First-principles data

r2SCAN predicts that monoclinic Lu5CdSc5SiO18(110) surface (Pc) has a surface energy of 1.31 J/m2.

r2SCAN gives the (311) surface of Pd2TaGa (Fm-3m) (remark: perhaps lowered by a distortion) a surface energy of 1.72 J/m2.

PBEsol predicts that tetragonal intermetallic La3Al(100) surface (I4/mmm) has a surface energy of 0.92 J/m2.

r2SCAN predicts that rhombohedral indium gallium telluride InGaTe2(0001) surface (R3m) has a surface energy of 0.03 J/m2.

r2SCAN gives tetragonal radium niobium oxide Ra5Nb10O19(001) surface (I4/mmm) a surface energy of 0.31 J/m2.

r2SCAN gives tetragonal intermetallic PaPt5Al(113) surface (P4/mmm) a surface energy of 1.64 J/m2.

r2SCAN predicts that a (01-15)-oriented surface of rhombohedral calcium selenide (CaSe) (R-3m) has a surface energy of 0.63 J/m2.

r2SCAN+rVV10 gives a (001)-oriented surface of orthorhombic indium(I) bromide (InBr) (Cmcm) a surface energy of 0.26 J/m2.